First-principles data

With BEEF-vdW, we obtain for In3Al3SbAs5 in Cm an enthalpy of mixing ΔH_mix from the Cm end members In6SbAs5 and Al6SbAs5 of 4.418 meV per atom.
With PBEsol, we obtain for Heusler Ru2MnGa in Fm-3m (remark: not the ground state) a minimum optical phonon frequency ω_min at the Γ point (imaginary modes negative) of 227.9 cm⁻¹.